Computed values

Within PBEsol on rescaled r2SCAN geometries, a substrate-free layer, 0.46 nm thick, parallel to the (111) plane of tungsten (Im-3m, #229) (5 monolayers, 300 K, transport along [1-21]) (remark: not checked against measurements; very sensitive to the Fermi level) is found to have a ballistic conductance per width (Fermi level shifted by -0.2 eV) of 4.60 G₀/nm, a ballistic conductance per width (Fermi level shifted by -0.1 eV) of 4.37 G₀/nm, a ballistic conductance per width (Fermi level shifted by +0.1 eV) of 1.41 G₀/nm and a ballistic conductance per width (Fermi level shifted by +0.2 eV) of 2.34 G₀/nm.
Within DFT (r2SCAN), a substrate-free layer, 2.96 nm thick, parallel to the (101) plane of molybdenum disilicide (I4/mmm, #139) ([010] transport at 300 K, 30 atomic layers, two Si-terminated surfaces with an as-cut outer Si–Mo interlayer distance of 0.99 Å) (remark: not checked against measurements) is found to have a ballistic conductance per width of 10.1 G₀/nm, a ballistic conductance per cross-sectional area of 0.263 ×10¹⁵ S/m², a ratio to the bulk's ballistic conductance per area of 2.43 and a ratio to the bulk's conductivity (at the same constant relaxation time) of 1.67.